DFT results

formula & symmetry & method & static dielectric constant ε$_0$ & lab value \\
\hline
Ba3NiO4 & R-3 & r2SCAN+U, with HSE06's ε∞ & 22 & - \\
MgWO$_4$ & C2/m & r2SCAN+U & 8 & MgWO4 (P2/c): static permittivity 18 (298 K, eps11 component, 5-500 kHz) \\